Simulation summary

At the HSE06-D3(BJ)//r²SCAN+rVV10 with a ωB97M-V cluster correction level, the reaction O-H* + BH3 → O-BH2* + H2 (first ligand exchange) on (101) surface of α-cristobalite SiO2 with 4.9 Q³ silanols per nm² (1.63 nm² cell) (remark: r2SCAN+rVV10 missed its lab check on barriers) shows an activation barrier (from the adsorbed state) of 1.05 eV, a transition-state energy (relative to the separated reactants) of 0.18 eV and a reverse barrier (from the adsorbed products) of 1.59 eV.
According to HSE06-D3(BJ)//r²SCAN+rVV10 with a ωB97M-V cluster correction, the etch step (*Ge)SiH3 + HF(g) → *GeH + SiH3F(g) (HF breaking the last Si-Ge back bond) on H-terminated Ge(111) (one H per surface Ge atom) (1.25 nm² cell) (remark: r2SCAN+rVV10 missed its lab check on barriers) has an activation barrier (from the adsorbed state) of 1.65 eV, a transition-state energy (relative to the separated reactants) of 1.50 eV and a reverse barrier (from the adsorbed products) of 2.46 eV.
According to rev-vdW-DF2//r²SCAN+rVV10, the etch step (*N)SiF3 + HF(g) + HF(g) → *NH + HF(g) + SiF4(g) (HF breaking the last Si-N back bond, with a second HF as the proton's relay; once the site has reacted with 2 HF) on amorphous Si3N4 surface terminated with 4.3 NH2 and 4.3 NH per nm² (at the Si that starts bonded to F at 1.57, F at 1.58, F at 1.59 and N at 1.68 Å, whose 1.68 Å bond breaks, 1.16 nm² cell) (remark: r2SCAN+rVV10 missed its lab check on barriers; a barrierless path may exist; a higher saddle may lie on the way; a proton is already shared or passed in the adsorbed state; its edge-sharing tetrahedra may be unusually reactive; one patch of a glass that a learned potential made; one site of one small amorphous model; the reference surface relaxed to a lower form; the saddle covers only a later part of the step; the surface is metastable, as it has a lower form) has an activation barrier (from the adsorbed state) of 1.08 eV.